Relaxed structures from a DFT study of interstitial B at the coincidence interface of IrAl(110) with O-terminated α-quartz SiO2(0001)

They can include metastable forms and reference structures, such as a clean host or a free molecule. Learned potentials proposed many of the starting structures, and made any amorphous part.

A slab (Al63BIr63O72Si30), relaxed in r2SCAN with the first 38 atoms held:
229
Lattice="0 8.4671 0 -14.9678 0 0 0 0 37.18" pbc="T T F"
Si -12.215 1.579 15.008
Si -9.733 5.807 15.061
Si -14.733 5.739 15.227
Si -7.29 1.727 15.259
Si -2.18 1.705 15.303
Si -4.706 5.992 15.285
O -13.592 0.952 15.493
O -0.994 4.904 15.822
O -10.976 5.304 15.922
O -5.91 1.82 16.134
O -8.476 5.984 16.102
O -3.346 6.146 16.165
O -8.473 1.477 16.342
O -11.264 1.665 16.34
O -3.3 1.253 16.43
O -0.937 1.65 16.403
O -5.817 5.534 16.43
O -13.713 5.913 16.502
Al -14.182 0.908 17.114
Al -2.096 5.154 17.146
Al -4.886 0.878 17.309
Al -7.585 5.045 17.321
Al -10.785 0.637 17.728
Al -10.874 5.057 17.655
Al -1.925 0.715 17.847
Al -7.863 0.76 17.882
Al -13.788 4.834 17.921
Ir -12.205 2.905 18.034
Al -4.857 4.988 17.969
Ir -9.213 7.127 18.039
Ir -6.293 2.949 18.109
Ir -0.476 2.998 18.096
Ir -9.199 3.079 18.081
Ir -3.297 3.081 18.127
Ir -3.395 7.19 18.108
Ir -12.468 7.272 18.088
Ir -6.241 7.305 18.103
Ir -0.278 7.27 18.103
O -8.783 2.973 6.51
O -11.35 7.25 6.538
O -6.066 7.251 6.505
O -13.939 2.915 6.642
O -3.56 3.073 6.626
O -1.343 7.324 6.617
O -4.6 2.249 7.546
O -7.072 6.504 7.524
O -12.172 6.41 7.646
O -2.257 6.452 7.622
O -9.658 2.238 7.65
O -14.809 2.132 7.752
Si -8.687 3.485 8.041
Si -11.263 7.683 8.094
Si -6.126 7.717 8.051
Si -13.86 3.381 8.19
Si -3.71 3.448 8.191
Si -1.345 7.67 8.197
O -6.764 0.637 8.499
O -9.305 4.87 8.515
O -11.971 0.528 8.65
O -14.52 4.739 8.695
O -4.414 4.789 8.685
O -2.049 0.506 8.783
O -7.414 3.15 8.977
O -9.953 7.38 8.989
O -12.584 3.052 9.117
O -4.959 7.347 9.103
O -0.106 7.288 9.155
O -2.578 3.051 9.271
Si -6.92 1.759 9.64
Si -9.425 6.001 9.655
Si -12.03 1.678 9.775
Si -14.521 5.912 9.801
Si -4.467 5.964 9.781
Si -2.07 1.652 9.911
O -10.563 1.95 10.391
O -5.516 2.026 10.404
O -13.036 6.182 10.366
O -3.011 6.205 10.442
O -7.992 6.259 10.366
O -0.608 1.882 10.55
O -8.013 1.248 10.711
O -10.496 5.495 10.754
O -13.052 1.202 10.942
O -0.545 5.469 11.013
O -5.507 5.553 10.952
O -3.105 1.204 11.081
Si -9.443 1.414 11.43
Si -11.934 5.699 11.453
Si -7.001 5.728 11.532
Si -4.589 1.522 11.632
Si -2.012 5.741 11.628
Si -14.473 1.467 11.661
O -9.859 8.44 12.019
O -12.389 4.294 12.092
O -7.496 4.299 12.093
O -5.229 0.209 12.313
O -2.576 4.406 12.345
O -14.94 0.131 12.438
O -9.31 2.478 12.635
O -11.837 6.825 12.603
O -14.353 2.675 12.724
O -1.956 6.908 12.74
O -4.505 2.67 12.769
O -6.983 6.785 12.761
Si -10.816 7.915 13.216
Si -8.433 3.674 13.255
Si -13.297 3.753 13.312
Si -6.139 7.973 13.446
Si -3.545 3.76 13.458
Si -0.985 7.943 13.507
O -11.605 0.706 13.804
O -9.402 4.803 13.84
O -14.095 4.983 13.963
O -7.146 0.54 14.161
O -1.943 0.605 14.17
O -4.498 4.86 14.161
O -12.371 3.078 14.431
O -9.951 7.266 14.399
O -7.51 3.116 14.464
O -2.626 3.064 14.601
O -5.148 7.372 14.591
O -0.203 7.199 14.694
Ir -9.327 0.693 20.048
Al -13.787 2.794 19.975
Al -10.788 2.821 20.023
Al -10.816 7.042 19.961
Al -1.823 7.046 20.031
Ir -12.289 0.701 20.074
Ir -6.336 0.716 20.111
Ir -3.341 0.709 20.08
Ir -0.351 0.744 20.09
Al -7.813 2.832 20.064
Al -4.825 2.808 20.082
Al -1.852 2.844 20.113
Ir -12.312 4.932 20.051
Ir -9.329 4.946 20.081
Ir -6.335 4.944 20.097
Ir -0.328 4.937 20.08
Ir -3.323 4.965 20.135
Al -7.815 7.037 20.057
Al -13.823 7.069 20.1
Al -4.831 7.07 20.111
Al -13.791 0.717 22.124
Al -10.828 0.703 22.128
Al -7.835 0.703 22.142
Al -1.845 0.713 22.126
Al -13.818 4.94 22.13
Al -10.806 4.941 22.131
Al -4.833 0.71 22.158
Ir -12.311 2.83 22.163
Ir -9.32 2.803 22.184
Ir -6.334 2.823 22.212
Ir -3.341 2.829 22.205
Ir -0.331 2.822 22.199
Al -7.841 4.942 22.154
Al -4.834 4.945 22.159
Al -1.819 4.951 22.17
Ir -12.305 7.04 22.176
Ir -6.336 7.048 22.204
Ir -9.333 7.059 22.184
Ir -3.326 7.056 22.211
Ir -0.342 7.067 22.19
Ir -12.31 0.704 24.258
Ir -9.33 0.689 24.287
Ir -6.343 0.69 24.277
Ir -3.333 0.691 24.258
Ir -0.332 0.693 24.253
Al -13.811 2.832 24.287
Al -10.821 2.814 24.279
Al -7.823 2.816 24.309
Al -4.825 2.82 24.308
Al -1.839 2.826 24.287
Ir -12.313 4.928 24.26
Ir -9.32 4.923 24.28
Ir -6.326 4.937 24.297
Ir -3.327 4.935 24.294
Ir -0.336 4.957 24.298
Al -10.834 7.049 24.303
Al -7.834 7.047 24.288
Al -4.827 7.047 24.302
Al -13.793 7.05 24.289
Al -1.831 7.052 24.319
Al -13.819 0.719 26.344
Ir -12.311 2.824 26.345
Al -10.833 0.697 26.441
Al -7.839 0.697 26.435
Al -4.868 0.696 26.364
Al -1.799 0.695 26.351
Ir -9.326 2.798 26.381
Ir -6.329 2.815 26.376
Ir -3.323 2.761 26.368
Ir -0.348 2.833 26.355
Al -13.784 4.937 26.441
Al -10.827 4.917 26.394
Al -7.813 4.92 26.432
Al -4.789 4.919 26.426
Ir -12.297 7.048 26.379
Ir -9.317 7.033 26.375
Ir -6.346 7.045 26.385
Ir -3.333 7.072 26.372
Ir -0.273 7.067 26.411
Al -1.86 4.934 26.462
Ir -3.327 0.686 28.356
Ir -0.39 0.687 28.443
Ir -12.442 0.814 28.403
Ir -9.401 0.675 28.527
Ir -6.263 0.724 28.473
Al -13.917 2.835 28.539
Ir -12.292 4.826 28.483
Ir -9.281 4.874 28.479
Ir -6.307 4.979 28.493
Ir -0.291 5.13 28.503
Ir -3.355 5.176 28.525
Al -10.736 6.913 28.52
Al -7.785 2.734 28.556
Al -10.847 2.799 28.587
Al -7.811 7.141 28.573
Al -4.895 7.105 28.634
Al -1.873 7.121 28.628
B -14.466 7.271 28.645
Ir -4.673 2.938 28.799
Ir -1.934 2.972 28.764
Ir -12.815 7.046 29.837
Al -11.059 0.334 30.34
Al -4.754 1.147 30.429
Al -1.907 1.196 30.414
Al -7.819 4.943 30.367
Al -13.818 4.972 30.462
Al -3.3 3.61 30.684

A slab (Al63Ir63O72Si30), relaxed in r2SCAN with the first 38 atoms held:
228
Lattice="0 8.4671 0 -14.9678 0 0 0 0 37.18" pbc="T T F"
Si -12.215 1.579 15.008
Si -9.733 5.807 15.061
Si -14.733 5.739 15.227
Si -7.29 1.727 15.259
Si -2.18 1.705 15.303
Si -4.706 5.992 15.285
O -13.592 0.952 15.493
O -0.994 4.904 15.822
O -10.976 5.304 15.922
O -5.91 1.82 16.134
O -8.476 5.984 16.102
O -3.346 6.146 16.165
O -8.473 1.477 16.342
O -11.264 1.665 16.34
O -3.3 1.253 16.43
O -0.937 1.65 16.403
O -5.817 5.534 16.43
O -13.713 5.913 16.502
Al -14.182 0.908 17.114
Al -2.096 5.154 17.146
Al -4.886 0.878 17.309
Al -7.585 5.045 17.321
Al -10.785 0.637 17.728
Al -10.874 5.057 17.655
Al -1.925 0.715 17.847
Al -7.863 0.76 17.882
Al -13.788 4.834 17.921
Ir -12.205 2.905 18.034
Al -4.857 4.988 17.969
Ir -9.213 7.127 18.039
Ir -6.293 2.949 18.109
Ir -0.476 2.998 18.096
Ir -9.199 3.079 18.081
Ir -3.297 3.081 18.127
Ir -3.395 7.19 18.108
Ir -12.468 7.272 18.088
Ir -6.241 7.305 18.103
Ir -0.278 7.27 18.103
O -8.782 2.974 6.513
O -11.351 7.252 6.541
O -6.067 7.253 6.509
O -13.939 2.918 6.646
O -3.561 3.075 6.629
O -1.343 7.325 6.622
O -4.602 2.252 7.55
O -7.073 6.506 7.528
O -12.173 6.412 7.649
O -2.257 6.453 7.626
O -9.658 2.24 7.653
O -14.809 2.134 7.755
Si -8.687 3.487 8.044
Si -11.264 7.685 8.097
Si -6.127 7.72 8.055
Si -13.86 3.383 8.193
Si -3.711 3.451 8.194
Si -1.346 7.672 8.201
O -6.766 0.639 8.503
O -9.305 4.872 8.517
O -11.972 0.53 8.653
O -14.52 4.742 8.699
O -4.414 4.792 8.688
O -2.049 0.509 8.786
O -7.415 3.153 8.981
O -9.954 7.382 8.993
O -12.584 3.054 9.121
O -4.961 7.35 9.108
O -0.108 7.29 9.161
O -2.58 3.053 9.275
Si -6.921 1.762 9.644
Si -9.426 6.002 9.658
Si -12.031 1.68 9.779
Si -14.523 5.914 9.805
Si -4.468 5.967 9.785
Si -2.072 1.654 9.914
O -10.564 1.952 10.395
O -5.516 2.03 10.407
O -13.038 6.185 10.371
O -3.012 6.21 10.446
O -7.994 6.261 10.37
O -0.609 1.886 10.552
O -8.013 1.25 10.716
O -10.498 5.494 10.756
O -13.053 1.203 10.945
O -0.547 5.468 11.017
O -5.508 5.553 10.955
O -3.106 1.205 11.085
Si -9.444 1.414 11.433
Si -11.936 5.698 11.455
Si -7.003 5.727 11.535
Si -4.59 1.52 11.635
Si -2.015 5.738 11.631
Si -14.476 1.466 11.663
O -9.861 8.438 12.019
O -12.393 4.291 12.091
O -7.499 4.296 12.092
O -5.234 0.204 12.309
O -2.583 4.402 12.341
O -14.946 0.127 12.433
O -9.311 2.475 12.641
O -11.836 6.821 12.609
O -14.355 2.67 12.731
O -1.958 6.9 12.749
O -4.507 2.662 12.778
O -6.984 6.781 12.767
Si -10.816 7.914 13.217
Si -8.434 3.673 13.256
Si -13.299 3.752 13.313
Si -6.139 7.971 13.447
Si -3.547 3.758 13.46
Si -0.987 7.941 13.508
O -11.606 0.706 13.804
O -9.402 4.804 13.838
O -14.096 4.982 13.962
O -7.146 0.541 14.16
O -1.943 0.605 14.17
O -4.498 4.86 14.161
O -12.37 3.078 14.432
O -9.95 7.267 14.402
O -7.51 3.117 14.466
O -2.625 3.066 14.602
O -5.147 7.373 14.592
O -0.201 7.2 14.695
Al -13.789 2.8 19.973
Al -10.784 2.827 20.022
Ir -12.309 4.937 20.044
Al -10.813 7.049 19.96
Al -1.827 7.052 20.031
Ir -12.286 0.708 20.066
Ir -9.323 0.699 20.05
Ir -6.334 0.72 20.116
Ir -3.344 0.713 20.082
Ir -0.353 0.747 20.083
Al -7.811 2.836 20.066
Al -4.826 2.813 20.085
Al -1.854 2.848 20.113
Ir -6.334 4.949 20.1
Ir -0.331 4.944 20.073
Ir -9.324 4.952 20.081
Ir -3.327 4.97 20.134
Al -7.812 7.043 20.061
Al -13.824 7.075 20.098
Al -4.831 7.075 20.116
Al -13.792 0.726 22.117
Al -10.825 0.713 22.128
Al -1.848 0.721 22.127
Al -13.819 4.95 22.117
Al -10.802 4.952 22.125
Al -7.831 0.711 22.151
Al -4.833 0.715 22.171
Ir -12.308 2.837 22.153
Ir -9.316 2.813 22.186
Ir -6.333 2.83 22.218
Ir -3.343 2.834 22.205
Ir -0.33 2.828 22.184
Al -7.835 4.951 22.16
Al -4.834 4.952 22.166
Al -1.824 4.956 22.165
Ir -12.302 7.054 22.158
Ir -9.328 7.069 22.187
Ir -6.334 7.056 22.215
Ir -3.327 7.06 22.217
Ir -0.348 7.078 22.182
Ir -12.311 0.71 24.247
Ir -0.332 0.715 24.242
Ir -12.311 4.956 24.228
Ir -9.328 0.706 24.295
Ir -6.345 0.698 24.295
Ir -3.329 0.698 24.264
Al -13.804 2.844 24.276
Al -10.822 2.829 24.271
Al -7.816 2.826 24.32
Al -4.828 2.825 24.316
Al -1.838 2.83 24.285
Ir -9.315 4.934 24.282
Ir -6.322 4.948 24.312
Ir -3.328 4.938 24.298
Ir -0.339 4.951 24.268
Al -13.804 7.063 24.262
Al -10.834 7.067 24.296
Al -7.836 7.059 24.303
Al -4.819 7.056 24.321
Al -1.823 7.06 24.333
Al -13.832 0.722 26.338
Ir -0.344 2.84 26.339
Ir -12.296 2.868 26.302
Al -10.85 0.72 26.433
Al -4.86 0.699 26.382
Al -1.769 0.689 26.381
Ir -9.321 2.813 26.389
Ir -6.327 2.821 26.395
Ir -3.318 2.75 26.364
Al -13.815 4.947 26.392
Al -10.829 4.938 26.37
Al -7.81 4.935 26.442
Ir -9.337 7.05 26.384
Ir -12.34 7.063 26.364
Ir -6.349 7.059 26.403
Ir -3.329 7.077 26.386
Ir -0.293 7.062 26.369
Al -7.863 0.706 26.48
Al -4.768 4.923 26.457
Al -1.862 4.948 26.454
Ir -3.305 0.652 28.378
Ir -12.45 1.031 28.373
Ir -12.338 4.866 28.404
Ir -6.258 0.746 28.493
Ir -0.317 0.766 28.462
Ir -9.294 4.921 28.478
Ir -6.303 4.98 28.505
Ir -0.293 5.033 28.467
Al -10.871 6.905 28.49
Ir -9.512 0.67 28.566
Al -7.819 2.734 28.564
Al -13.96 2.913 28.614
Al -10.804 2.893 28.624
Ir -3.305 5.221 28.556
Al -4.907 7.109 28.646
Al -1.634 7.131 28.64
Al -7.835 7.175 28.578
Ir -1.943 2.96 28.749
Ir -4.638 2.951 28.777
Ir -13.377 7.252 29.192
Al -11.402 0.159 30.29
Al -4.721 1.179 30.431
Al -1.855 1.18 30.404
Al -7.825 4.962 30.363
Al -13.748 5.274 30.402
Al -3.272 3.631 30.677

A slab (Al63BIr63O72Si30), relaxed in r2SCAN with the first 38 atoms held:
229
Lattice="0 8.4671 0 -14.9678 0 0 0 0 37.18" pbc="T T F"
Si -12.215 1.579 15.008
Si -9.733 5.807 15.061
Si -14.733 5.739 15.227
Si -7.29 1.727 15.259
Si -2.18 1.705 15.303
Si -4.706 5.992 15.285
O -13.592 0.952 15.493
O -0.994 4.904 15.822
O -10.976 5.304 15.922
O -5.91 1.82 16.134
O -8.476 5.984 16.102
O -3.346 6.146 16.165
O -8.473 1.477 16.342
O -11.264 1.665 16.34
O -3.3 1.253 16.43
O -0.937 1.65 16.403
O -5.817 5.534 16.43
O -13.713 5.913 16.502
Al -14.182 0.908 17.114
Al -2.096 5.154 17.146
Al -4.886 0.878 17.309
Al -7.585 5.045 17.321
Al -10.785 0.637 17.728
Al -10.874 5.057 17.655
Al -1.925 0.715 17.847
Al -7.863 0.76 17.882
Al -13.788 4.834 17.921
Ir -12.205 2.905 18.034
Al -4.857 4.988 17.969
Ir -9.213 7.127 18.039
Ir -6.293 2.949 18.109
Ir -0.476 2.998 18.096
Ir -9.199 3.079 18.081
Ir -3.297 3.081 18.127
Ir -3.395 7.19 18.108
Ir -12.468 7.272 18.088
Ir -6.241 7.305 18.103
Ir -0.278 7.27 18.103
O -8.784 2.973 6.511
O -11.35 7.253 6.538
O -6.067 7.253 6.506
O -13.938 2.917 6.642
O -3.563 3.071 6.628
O -1.344 7.322 6.619
O -4.603 2.248 7.549
O -7.072 6.504 7.524
O -12.172 6.411 7.645
O -2.258 6.451 7.624
O -9.66 2.238 7.652
O -14.808 2.134 7.752
Si -8.688 3.485 8.042
Si -11.263 7.684 8.094
Si -6.127 7.717 8.052
Si -13.859 3.382 8.189
Si -3.712 3.447 8.193
Si -1.346 7.67 8.198
O -6.767 0.636 8.502
O -9.305 4.87 8.515
O -11.972 0.528 8.652
O -14.519 4.741 8.695
O -4.416 4.788 8.687
O -2.049 0.507 8.782
O -7.415 3.15 8.978
O -9.953 7.381 8.99
O -12.582 3.053 9.117
O -4.96 7.347 9.104
O -0.108 7.289 9.157
O -2.58 3.051 9.273
Si -6.921 1.759 9.642
Si -9.426 6.001 9.655
Si -12.03 1.68 9.776
Si -14.522 5.913 9.802
Si -4.468 5.964 9.783
Si -2.072 1.652 9.911
O -10.563 1.951 10.392
O -5.516 2.028 10.404
O -13.037 6.184 10.368
O -3.012 6.206 10.442
O -7.993 6.26 10.367
O -0.61 1.882 10.55
O -8.012 1.25 10.714
O -10.497 5.495 10.754
O -13.052 1.205 10.943
O -0.546 5.467 11.013
O -5.508 5.553 10.954
O -3.106 1.201 11.081
Si -9.444 1.414 11.431
Si -11.936 5.699 11.453
Si -7.002 5.727 11.533
Si -4.589 1.521 11.632
Si -2.013 5.74 11.628
Si -14.474 1.467 11.661
O -9.86 8.439 12.018
O -12.391 4.293 12.091
O -7.498 4.297 12.092
O -5.233 0.208 12.311
O -2.578 4.406 12.345
O -14.94 0.13 12.438
O -9.312 2.477 12.638
O -11.837 6.823 12.605
O -14.355 2.675 12.725
O -1.956 6.907 12.741
O -4.505 2.667 12.771
O -6.984 6.783 12.764
Si -10.816 7.914 13.216
Si -8.434 3.673 13.255
Si -13.298 3.753 13.312
Si -6.14 7.972 13.446
Si -3.545 3.759 13.459
Si -0.985 7.943 13.507
O -11.605 0.706 13.804
O -9.402 4.804 13.839
O -14.095 4.983 13.963
O -7.147 0.54 14.161
O -1.943 0.605 14.17
O -4.499 4.86 14.161
O -12.371 3.077 14.431
O -9.95 7.266 14.4
O -7.509 3.116 14.464
O -2.626 3.065 14.602
O -5.147 7.372 14.59
O -0.203 7.199 14.694
Al -13.787 2.795 19.976
Al -10.787 2.823 20.024
Al -10.816 7.045 19.962
Al -1.822 7.048 20.03
Ir -12.288 0.703 20.076
Ir -9.327 0.694 20.05
Ir -6.335 0.718 20.11
Ir -3.339 0.709 20.079
Ir -0.349 0.744 20.089
Al -7.813 2.834 20.064
Al -4.824 2.809 20.081
Al -1.849 2.844 20.112
Ir -12.31 4.932 20.052
Ir -9.329 4.949 20.082
Ir -6.336 4.946 20.096
Ir -0.326 4.938 20.077
Ir -3.323 4.966 20.131
Al -7.814 7.04 20.059
Al -13.822 7.07 20.1
Al -4.83 7.071 20.111
Al -13.792 0.719 22.128
Al -10.829 0.708 22.131
Al -7.831 0.707 22.141
Al -1.84 0.714 22.129
Al -13.818 4.941 22.127
Al -10.804 4.946 22.132
Al -4.831 0.71 22.157
Ir -12.309 2.832 22.169
Ir -9.319 2.809 22.185
Ir -6.334 2.826 22.209
Ir -3.339 2.829 22.199
Ir -0.326 2.821 22.192
Al -7.838 4.948 22.155
Al -4.835 4.948 22.156
Al -1.82 4.95 22.163
Ir -12.303 7.044 22.177
Ir -9.333 7.063 22.188
Ir -6.335 7.052 22.207
Ir -3.325 7.054 22.21
Ir -0.342 7.07 22.187
Ir -12.309 0.706 24.269
Ir -9.325 0.701 24.282
Ir -6.34 0.693 24.277
Ir -3.332 0.69 24.252
Ir -0.325 0.7 24.258
Al -13.805 2.829 24.295
Al -10.82 2.823 24.28
Al -7.817 2.826 24.308
Al -4.827 2.821 24.297
Al -1.834 2.818 24.285
Ir -12.313 4.939 24.262
Ir -9.319 4.936 24.283
Ir -6.324 4.944 24.3
Ir -3.33 4.927 24.286
Ir -0.338 4.942 24.276
Al -4.819 7.047 24.308
Al -13.803 7.056 24.28
Al -10.835 7.06 24.31
Al -7.835 7.053 24.295
Al -1.829 7.051 24.319
Ir -0.342 2.822 26.347
Al -13.819 0.71 26.398
Al -10.818 0.712 26.43
Al -7.825 0.712 26.423
Al -4.856 0.687 26.367
Al -1.793 0.682 26.358
Ir -3.33 2.742 26.351
Ir -12.291 2.824 26.358
Ir -9.318 2.822 26.381
Ir -6.319 2.822 26.373
Al -13.815 4.938 26.4
Al -10.821 4.943 26.382
Al -7.813 4.935 26.438
Al -4.775 4.92 26.445
Al -1.879 4.929 26.434
Ir -6.343 7.05 26.389
Ir -0.31 7.045 26.38
Ir -12.337 7.071 26.4
Ir -9.323 7.06 26.386
Ir -3.332 7.063 26.372
Ir -3.321 0.628 28.379
Ir -0.391 0.784 28.442
Ir -12.328 4.881 28.421
Ir -0.331 4.927 28.443
Ir -9.364 0.714 28.516
Ir -6.258 0.739 28.465
Ir -12.336 0.825 28.473
Al -7.781 2.771 28.54
Ir -9.305 4.943 28.483
Ir -6.312 4.98 28.502
Ir -3.327 5.209 28.549
Al -10.867 6.974 28.54
Al -13.857 2.825 28.561
Al -10.798 2.881 28.62
Al -4.914 7.103 28.643
Al -1.646 7.089 28.648
Al -7.82 7.163 28.574
Ir -1.995 2.938 28.738
Ir -4.661 2.936 28.765
Ir -13.8 7.149 29.009
B -12.582 8.052 30.213
Al -4.747 1.169 30.424
Al -1.897 1.193 30.425
Al -7.837 4.97 30.369
Al -13.771 5.188 30.371
Al -10.716 0.503 30.488
Al -3.307 3.628 30.675

A slab (Al63BIr63O72Si30), relaxed in r2SCAN with the first 38 atoms held:
229
Lattice="0 8.4671 0 -14.9678 0 0 0 0 37.18" pbc="T T F"
Si -12.215 1.579 15.008
Si -9.733 5.807 15.061
Si -14.733 5.739 15.227
Si -7.29 1.727 15.259
Si -2.18 1.705 15.303
Si -4.706 5.992 15.285
O -13.592 0.952 15.493
O -0.994 4.904 15.822
O -10.976 5.304 15.922
O -5.91 1.82 16.134
O -8.476 5.984 16.102
O -3.346 6.146 16.165
O -8.473 1.477 16.342
O -11.264 1.665 16.34
O -3.3 1.253 16.43
O -0.937 1.65 16.403
O -5.817 5.534 16.43
O -13.713 5.913 16.502
Al -14.182 0.908 17.114
Al -2.096 5.154 17.146
Al -4.886 0.878 17.309
Al -7.585 5.045 17.321
Al -10.785 0.637 17.728
Al -10.874 5.057 17.655
Al -1.925 0.715 17.847
Al -7.863 0.76 17.882
Al -13.788 4.834 17.921
Ir -12.205 2.905 18.034
Al -4.857 4.988 17.969
Ir -9.213 7.127 18.039
Ir -6.293 2.949 18.109
Ir -0.476 2.998 18.096
Ir -9.199 3.079 18.081
Ir -3.297 3.081 18.127
Ir -3.395 7.19 18.108
Ir -12.468 7.272 18.088
Ir -6.241 7.305 18.103
Ir -0.278 7.27 18.103
O -8.783 2.973 6.512
O -11.352 7.251 6.54
O -6.068 7.252 6.508
O -13.94 2.915 6.644
O -3.561 3.073 6.628
O -1.343 7.323 6.619
O -4.602 2.25 7.548
O -7.073 6.504 7.527
O -12.173 6.41 7.649
O -2.258 6.452 7.624
O -9.659 2.239 7.652
O -14.809 2.133 7.755
Si -8.688 3.485 8.043
Si -11.264 7.683 8.096
Si -6.127 7.718 8.054
Si -13.86 3.382 8.191
Si -3.712 3.448 8.193
Si -1.346 7.671 8.199
O -6.767 0.637 8.503
O -9.306 4.871 8.516
O -11.973 0.528 8.653
O -14.519 4.741 8.697
O -4.416 4.789 8.687
O -2.05 0.508 8.783
O -7.416 3.151 8.98
O -9.954 7.381 8.992
O -12.583 3.053 9.118
O -4.96 7.347 9.106
O -0.109 7.289 9.159
O -2.581 3.051 9.274
Si -6.921 1.76 9.643
Si -9.426 6.001 9.656
Si -12.031 1.679 9.777
Si -14.522 5.913 9.803
Si -4.468 5.965 9.784
Si -2.072 1.652 9.913
O -10.563 1.951 10.393
O -5.516 2.028 10.405
O -13.037 6.184 10.369
O -3.012 6.206 10.443
O -7.994 6.26 10.368
O -0.61 1.882 10.551
O -8.012 1.249 10.716
O -10.498 5.494 10.755
O -13.053 1.205 10.945
O -0.546 5.468 11.015
O -5.508 5.553 10.955
O -3.106 1.201 11.083
Si -9.444 1.413 11.432
Si -11.936 5.699 11.454
Si -7.003 5.727 11.534
Si -4.59 1.52 11.633
Si -2.014 5.739 11.629
Si -14.475 1.467 11.662
O -9.861 8.438 12.018
O -12.392 4.292 12.091
O -7.499 4.296 12.092
O -5.233 0.206 12.31
O -2.579 4.404 12.344
O -14.941 0.13 12.437
O -9.312 2.476 12.639
O -11.837 6.822 12.607
O -14.356 2.674 12.727
O -1.957 6.905 12.743
O -4.505 2.665 12.773
O -6.984 6.782 12.765
Si -10.816 7.914 13.217
Si -8.435 3.673 13.255
Si -13.299 3.753 13.312
Si -6.14 7.971 13.447
Si -3.546 3.759 13.459
Si -0.986 7.942 13.508
O -11.605 0.706 13.804
O -9.402 4.804 13.839
O -14.095 4.983 13.963
O -7.147 0.54 14.161
O -1.943 0.605 14.17
O -4.499 4.86 14.161
O -12.371 3.077 14.431
O -9.95 7.267 14.401
O -7.51 3.116 14.464
O -2.626 3.065 14.602
O -5.147 7.372 14.591
O -0.203 7.2 14.694
Al -13.787 2.796 19.975
Al -10.787 2.822 20.024
Al -10.815 7.045 19.962
Al -1.823 7.047 20.03
Ir -12.287 0.702 20.076
Ir -9.326 0.694 20.05
Ir -6.336 0.717 20.11
Ir -3.339 0.709 20.079
Ir -0.349 0.744 20.086
Al -7.812 2.833 20.064
Al -4.824 2.809 20.082
Al -1.851 2.844 20.112
Ir -12.309 4.933 20.052
Ir -9.328 4.947 20.084
Ir -6.336 4.946 20.096
Ir -0.327 4.939 20.075
Ir -3.324 4.966 20.133
Al -7.813 7.038 20.059
Al -13.822 7.07 20.1
Al -4.831 7.071 20.112
Al -13.792 0.719 22.126
Al -10.827 0.707 22.13
Al -7.83 0.705 22.145
Al -1.842 0.714 22.127
Al -13.816 4.941 22.124
Al -10.804 4.943 22.134
Al -4.832 0.709 22.156
Ir -12.309 2.831 22.168
Ir -9.317 2.807 22.186
Ir -6.333 2.824 22.212
Ir -3.34 2.827 22.203
Ir -0.328 2.822 22.19
Al -7.838 4.946 22.156
Al -4.836 4.946 22.157
Al -1.82 4.951 22.162
Ir -12.302 7.043 22.179
Ir -9.332 7.063 22.188
Ir -6.336 7.05 22.208
Ir -3.325 7.055 22.212
Ir -0.342 7.071 22.183
Ir -12.304 0.709 24.267
Ir -9.326 0.701 24.288
Ir -6.336 0.689 24.28
Ir -3.334 0.689 24.255
Ir -0.327 0.7 24.25
Al -13.811 2.828 24.289
Al -10.817 2.822 24.28
Al -7.816 2.822 24.31
Al -4.828 2.82 24.304
Al -1.838 2.819 24.287
Ir -12.312 4.932 24.267
Ir -9.319 4.931 24.286
Ir -6.328 4.939 24.302
Ir -3.331 4.931 24.285
Ir -0.335 4.945 24.27
Al -4.823 7.044 24.307
Al -13.804 7.056 24.277
Al -10.828 7.056 24.307
Al -7.836 7.051 24.299
Al -1.82 7.051 24.322
Al -1.809 0.691 26.338
Ir -0.347 2.832 26.337
Al -13.804 0.708 26.368
Al -10.821 0.699 26.437
Al -7.819 0.704 26.412
Al -4.854 0.685 26.382
Ir -3.338 2.75 26.369
Ir -12.296 2.822 26.368
Ir -9.323 2.819 26.387
Ir -6.325 2.814 26.381
Al -13.808 4.945 26.405
Al -10.828 4.948 26.395
Al -7.819 4.93 26.449
Al -4.79 4.914 26.434
Al -1.876 4.924 26.42
Ir -6.341 7.04 26.39
Ir -12.324 7.061 26.378
Ir -9.325 7.054 26.392
Ir -3.33 7.056 26.373
Ir -0.299 7.055 26.391
Ir -3.295 0.605 28.395
Ir -0.349 0.833 28.401
Ir -0.343 4.894 28.424
Ir -9.328 0.711 28.507
Ir -6.265 0.716 28.474
Ir -12.334 0.756 28.468
Al -13.834 2.835 28.542
Ir -12.353 4.923 28.456
Ir -9.323 4.953 28.498
Ir -6.312 4.96 28.506
Ir -3.345 5.152 28.521
Al -7.775 2.769 28.554
Al -10.824 2.895 28.555
Al -10.909 7.002 28.561
Al -1.697 7.049 28.586
Al -7.81 7.139 28.575
Al -4.895 7.081 28.638
Ir -4.662 2.899 28.798
Ir -1.996 2.895 28.805
Ir -13.955 7.155 29.127
B -0.124 8.265 30.242
Al -10.851 0.714 30.358
Al -4.732 1.107 30.426
Al -7.838 4.961 30.372
Al -13.833 5.122 30.386
Al -1.874 1.079 30.52
Al -3.307 3.573 30.712
